We ran hybrid DFT (HSE06) on Ge-doped tetragonal ZrO₂ (P42/nmc) with 18.8% of the cation sites substituted (unstressed, disorder represented by a single Zr₂₆Ge₆O₆₄ quasirandom cell) (remark: not checked against measurements; the tetragonal cell is distorted, and is tetragonal only on average) and found that its average high-frequency dielectric constant ε_∞ is 4.53.
We ran rev-vdW-DF2//r²SCAN+rVV10 on HfCl4 adsorbed on a full inhibitor layer of pyridine (bound by pyridine → pyridine*; 2.5 per nm²) on bare Ru(0001) surface (1.57 nm² supercell) (remark: not checked against measurements; the inhibitors move aside, over an unknown barrier) and found that its non-dissociative adsorption energy (negative if bound) is -0.96 eV.
When the gas-phase dissociative electron attachment e⁻ + HfCl3(NSi2H6) → HfCl3⁻ + NSi2H6 is calculated with PBE0-D3(BJ)//ωB97X-D3(BJ) (remark: not checked against measurements), the thermochemical threshold at 0 K is 3.71 eV.
We ran HSE06 (relaxed in HSE06) on a single H₂ molecule in an interstitial position in low-density (5.24 g/cm³) amorphous InGaZnO₄ (mean over sites beside voids) (remark: a learned potential made the glass; not checked against measurements) and found that its lowest single-hop barrier for H₂ dissociation into a metal-bound H and a hydroxyl in charge state 0 is 0.54 eV and its lowest activation barrier ΔE‡ for single-step H₂ migration (charge 0) is 0.92 eV.
When the reaction HfCl4 → HfCl3* + Cl* on wurtzite CoO(0001) with 5.7 bridging OH per nm² (a model of cobalt's native oxide) (1.40 nm² cell) is calculated with r²SCAN+rVV10 (remark: this method missed its lab check on barriers), the energy of the transition state with respect to the separated reactants is -2.76 eV.
When a surface Ir atom (bonded to 9 Ir, and to Mg of the adsorbate; level with the adsorbate-free surface's top heavy atom; one of 2 alike) beside intact adsorbed MgCp2 on pristine Ir(111) (adsorbate coverage of 0.98 per nm²) is calculated with RPBE ΔSCF on r²SCAN+rVV10 geometries (remark: its lab check passed, but had no case like this; partly dissociated, with a bond stretched by over 18%), the binding energy of the Ir 4f7/2 photoemission line (zero at the Fermi level, calibrated using one measured line) is 60.27 eV and the Ir 4f7/2 BE shift from the substrate signal is -0.54 eV.
We ran ωB97M-V//ωB97X-D3(BJ) on gaseous HF (name: hydrogen fluoride) (remark: not checked against measurements) and found that its adiabatic ionization energy (AIE) is 15.87 eV.
When the cleavage of the In–As bond by HCl in water for the InCl₂(H₂O)-AsH₂ cluster model of InAs (explicit solvation by 3 extra waters, 1 molar etchant in preassociated form, bond from metal to entering group formed first) is calculated with PBE0-D3(BJ)/SMD//B3LYP-D4 (remark: this method missed its lab check; the metal has fewer neighbors than in many solids, so may react far more easily than its film; the metal may hold too few waters; ωB97M-V's barriers on metals are below measured ones), the Gibbs energy of activation at 25 °C taken as the largest increase from the reactants or any preceding minimum is 46.5 kJ/mol and the log10 of the reaction rate per bond in 1/s from the Eyring equation at 25 °C with the preassociated etchant complex at 1 M is 4.6.
We ran a collision-limit estimate on ωB97M-V//PBE0-D3(BJ) on the gas-phase reaction ZnCl(NH2) → Zn(NH2) + Cl (remark: not checked against measurements) and found that its upper limit of log10 k∞ (k∞ in s⁻¹) at 200 °C is -33.1, its upper limit of log10 k∞ (k∞ in s⁻¹) at 300 °C is -24.5 and its upper limit of log10 k∞ (k∞ in s⁻¹) at 400 °C is -18.4.
When carbon replacing barium in tetragonal BTO [P4mm] (under the most favourable growth conditions for the dopant, Δμ_C = 0 eV and Δμ_Ba = -4.21 eV relative to the elemental phases) is calculated with r²SCAN with HSE06 band edges (remark: the perfect host is probably unstable at 0 K; not checked against measurements), the energy of formation for net charge +2 with the electron chemical potential at the VBM is -1.60 eV, the energy of formation for net charge 0 with the electron chemical potential at the VBM is 4.45 eV and the midgap formation energy is 1.70 eV.
We ran transition-state theory on r²SCAN+rVV10 on the reaction [C2H3O2]* + RuCp2 → C5H5* + [C2H3O2]Ru(C5H5) (RuCp2 = bis(cyclopentadienyl)ruthenium) at a full inhibitor layer of acetic acid (bound by AcOH + NH2* → C2H3O2* + NH3; 4.3 per nm²) on a-Si₃N₄ with an areal density of 4.3 per nm² for NH₂ and 4.3 per nm² for NH (in-plane cell area 1.16 nm², pressure of the gas 10 Pa) (remark: not checked against measurements; from a constrained structure, not a true saddle; its edge-sharing tetrahedra may be unusually reactive; one patch of a glass that a learned potential made; the slab has a lower form; with estimated vibrations) and found that its log10 of the pre-exponential factor for the reaction from the adsorbed state in s⁻¹ at 250 °C is 11.8 and its log10 of the rate constant from the adsorbed state in s⁻¹ at 250 °C is -34.2.
When the reaction O-H* + Hf(MeCp)2Me2 → O-Hf(MeCp)2Me* + CH4 (Hf(MeCp)2Me2 = dimethylbis(methylcyclopentadienyl)hafnium) at a full inhibitor layer of (dimethylamino)trimethylsilane (bound by SiMe3(NMe2) + H* → SiC3H9* + C2H7N; 2.8 per nm²) on amorphous SiO₂ with 4.1 OH/nm² (in-plane cell area 1.45 nm², pressure of the gas 10 Pa) is calculated with transition-state theory on ωB97M-V//r²SCAN+rVV10 (remark: not checked against measurements; a spectator ligand has slipped on or left its metal; from a constrained structure, not a true saddle; one patch of a glass that a learned potential made; the slab has a lower form; with estimated vibrations), the lg(r_net / s⁻¹) per site, competing pathways excluded, T = 150 °C is -21.0, the lg(r_net / s⁻¹) per site, competing pathways excluded, T = 250 °C is -17.5 and the lg(r_net / s⁻¹) per site, competing pathways excluded, T = 350 °C is -15.0.
We ran r²SCAN+rVV10 on one CH4 molecule on free-standing monolayer h-BN with a ten-atom hole (two fused rings) whose 8 rim atoms each carry one H (the relaxed defect's two sides differ, and one is called the upper, in its physisorption well on the way out below) and found that its maximum atomic displacement Δr_max within the membrane is 0.51 Å and its total spin magnetic moment is 0.00 μB.
When copper replacing indium in c-indium(III) oxide (indium site of point symmetry S₆, charge-neutral, total spin moment 2 μ_B per defect, defect density 1e20 cm⁻³) is calculated with PBEsol (partly with r²SCAN force constants) + T-matrix and Boltzmann transport (remark: the same calculation in r2SCAN missed its lab check; leaves out scattering by the defect's spin or reorientation), the average mass-only phonon-defect scattering rate at 0.5 THz is 0.0034 ns⁻¹, the average mass-only phonon-defect scattering rate at 1 THz is 0.052 ns⁻¹, the average mass-only phonon-defect scattering rate at 1.5 THz is 0.27 ns⁻¹, the average mass-only phonon-defect scattering rate at 2 THz is 0.94 ns⁻¹, the average mass-only phonon-defect scattering rate at 3 THz is 9.4 ns⁻¹ and the average mass-only phonon-defect scattering rate at 4 THz is 20 ns⁻¹.
When 1T-ZrS₂ monolayer, free-standing, with adjacent upper-face and lower-face S vacancies at minimum separation and one Sn atom is calculated with RPBE on r²SCAN+rVV10 geometries (remark: the same calculation in r2SCAN+rVV10 missed its lab check; the empty opening is metastable), the binding strength at the deepest site, measured from the isolated atom (positive if bound) is 2.25 eV and the energy at the most stable site relative to an adatom on the pristine sheet is -0.16 eV.
When the gas-phase reaction IrCp(cod) + NH3 → Ir(NH2)(cod) + CpH (cod: 1,5-cyclooctadiene) is calculated with transition-state theory on CCSD(T)//ωB97M-V (remark: not checked against measurements; the saddle lies below the separated products; a species has a lower, rearranged form; the barrier from the reactants' complex may be much higher), the log10 of the rate per molecule in s⁻¹ at a co-reactant partial pressure of 100 Pa and 200 °C is -16.1, the log10 of the rate per molecule in s⁻¹ at a co-reactant partial pressure of 100 Pa and 300 °C is -11.8 and the log10 of the rate per molecule in s⁻¹ at a co-reactant partial pressure of 100 Pa and 400 °C is -9.5.
We ran PBE0-D3(BJ) on gaseous IrI3 (remark: a ground state's spin is unsure) and found that its electric dipole moment is 0.39 D, its E(HOMO) is -6.78 eV, its calculated H-L gap is 2.33 eV, its zero point energy is 4.8 kJ/mol, its standard molar entropy at 298 K is 401 J/(mol K) and its harmonic frequency of the mode with the highest IR intensity is 239 cm-1.
We ran rev-vdW-DF2 on r²SCAN+rVV10 geometries on one N2 molecule in amorphous SiO₂ with one OH group per six Si atoms (Si₃₆O₇₅H₆ model) (most favorable site in one cell, center to nearest glass atom 3.08 Å before insertion, shortest contact after insertion 2.91 Å for N–H) (remark: not checked against measurements; the glass is a bond-switching model) and found that its solution energy (relative to the free gas, negative if bound) is -0.21 eV.
We ran rev-vdW-DF2 on the reaction Al(N(CH3)2)2* → Al(N(CH3)2)* + N(CH3)2* on Al-terminated θ-CuAl2(001) (remark: this method missed its lab check; the surface itself rearranges) and found that its activation barrier relative to the adsorbed reactant is 0.76 eV.
We ran RPBE//r²SCAN+rVV10 on the etch step (*Si)GeF3 + HF(g) + H2O(g) → *SiH + GeF4(g) + H2O(g) (HF breaking the last Ge-Si back bond, with H2O as the proton's relay) on Si(111):H with one H per top Si (1.15 nm² surface cell) (remark: not checked against measurements) and found that its ΔE_co-ads of the two molecules prior to reaction (negative means binding) is -0.35 eV, its reaction energy from the separated reactants to the separated products is 0.16 eV, its energy of reaction from the isolated reactants to the adsorbed products, without desorption is 0.20 eV and its desorption energy (E_des) of both product molecules is -0.04 eV.
We ran DFT (r2SCAN) on an O atom (bonded to 1 In and 3 Zn; 3.28 Å from the defect) (the higher in shift of 2 such) at an O vacancy holding one H (charge -1; as H on metal; the missing O was bonded to 4 Zn; nearest metals Zn at 1.3 Å, Zn at 1.7 Å, Zn at 1.7 Å, Zn at 2.8 Å and In at 3.3 Å) in amorphous ternary oxide containing indium and zinc in a mole ratio of 1 to 3 (remark: not checked against measurements; a learned potential made the glass; it may ionize in a larger cell; metals trap two of the electrons, and in HSE06 such forms are almost never as stable as charge +1; includes a lasting rearrangement of the glass; without the cell's charged background, about 0.2 eV higher per unit of positive charge; with the core hole its sign may differ) and found that its initial-state O 1s core-level binding energy shift relative to the O average in the defect-free film is -0.37 eV and its initial-state oxygen 1s core-electron binding energy minus that of the same atom without the defect is -0.22 eV.
We ran PBEsol on r²SCAN+rVV10 geometries on Hf-substituted SrHfO₃ perovskite (1 Hf replacing Sr, 1 Sr vacancy, 8-f.u. cell) (lowest arrangement found, stress-free, space group Pmm2, pseudocubic axes a ≤ b ≤ c) (remark: not checked against measurements) and found that its a-axis Born effective charge averaged over the O atoms is -2.75 e, its average Born effective charge of O along the b axis is -2.65 e and its ⟨Z*_cc⟩ of O is -2.63 e.
When the reaction O-H* + Hf(NMe2)4 → O-Hf(NMe2)3* + HNMe2 (Hf(NMe2)4 = tetrakis(dimethylamido)hafnium) at a full inhibitor layer of iodoethane (bound by EtI → C2H5* + I*; 1.7 per nm²), less one molecule per cell, on amorphous HfO2 with 6.7 OH per nm² (1.19 nm² cell, gas at 10 Pa) is calculated with transition-state theory on r²SCAN+rVV10 (remark: not checked against measurements; one patch of a glass that a learned potential made; other bonds change too; with estimated vibrations), the base-10 logarithm of the product desorption rate constant in s⁻¹ at 250 °C is 12.7 and the log10 of the fraction of impinging molecules that react at 250 °C is -0.2.
We ran rev-vdW-DF2//r²SCAN+rVV10 on the etch step *W + *O → WO(g) (the W is an adatom, and takes O from the terrace) on W(110) + 0.9 O nm⁻² (terrace) (1.13 nm² surface cell) (remark: not checked against measurements; a higher saddle may lie on the way; its electronic state is in doubt) and found that its overall activation energy with desorption included, taken as the largest climb from any state to a later one is 6.89 eV.
When fcc Cu Σ7 (321)[1̄11] symmetrical tilt boundary containing Ag (solute on the Cu site 1.1 Å away from the interface plane, boundary area of 0.96 nm² per solute atom) is calculated with DFT (r2SCAN) (remark: this method missed its lab check), the solute segregation energy, referenced to a substitutional site in bulk Cu (negative values favour segregation) is -0.28 eV.
We ran optB88-vdW//rev-vdW-DF2 on ZrI adsorbed on Si-terminated ZrSi2(021) (axes c < a < b) (remark: the same calculation in rev-vdW-DF2 missed its lab check) and found that its formation energy (reference species: Zr(s), HI(g), H₂(g)) is -2.78 eV.
When Ge-Ge bond cleavage by HF in the germanium cluster model Ge(GeH₃)₂(OH)-GeH₃ in water (3 additional explicit water molecules, 1 M etchant, direct pathway without adduct formation) is calculated with ωB97M-V/SMD//B3LYP-D4 (remark: this method missed its lab check; in ωB97M-V/SMD it lies below a neighboring minimum, so is no barrier from that side), the relative free energy of the second transition structure (H transfer) at 25 °C, with the sum of the isolated reactants set to zero is 125.0 kJ/mol.
We ran LC-ωPBE-D3(BJ)/SMD//B3LYP-D4 with no outer waters on the aqueous conversion of [ScF(H2O)5]²⁺ (octahedral, singlet) to [ScF(H2O)7]²⁺ (dodecahedral, singlet) (balanced with H2O(l)) (remark: not checked against measurements) and found that its standard Gibbs energy change (ΔG°, 25 °C) is 44.2 kJ/mol.
We ran RPBE//rev-vdW-DF2 on SiF₂I* on the Si-terminated RhSi(011) surface (MnP structure type, axes b < a < c) (remark: the same calculation in rev-vdW-DF2 missed its lab check; some starts fell apart, so it may be short-lived) and found that its formation energy w.r.t. HF(g) + SiH₄(g) + HI(g) + H₂(g) is -3.40 eV.
When 4-atom Co nucleus on a Ta(110) substrate (lowest-energy structure found, unreacted with the surface) is calculated with r²SCAN+rVV10 (remark: this method missed its lab check; the reference is hcp Co, though this method puts fcc lower), the energy per metal atom referenced to the bulk phase of the metal is 0.20 eV.
We ran r²SCAN+rVV10 on TiO₂ (anatase) with mixed substitutional and interstitial Mg doping (1 in place of Ti and 1 interstitial per 16 f.u.) (lowest-energy configuration found, zero stress, space group Pmm2, ideal anatase axes a ≤ b) (remark: not checked against measurements; the cell is polar, so this may be a frozen ferroelectric's response; includes local shifts around the defects) and found that its ionic dipole moment per unit volume from formal charges is 2.9 μC cm⁻².
We ran CCSD(T)//ωB97X-D3(BJ) on gas-phase negative ion formation via e⁻ + BH₂(CF₃) → BH(CF₃)⁻ + H (remark: not checked against measurements; a ground state's spin is unsure) and found that its thermochemical threshold at 0 K is 3.36 eV.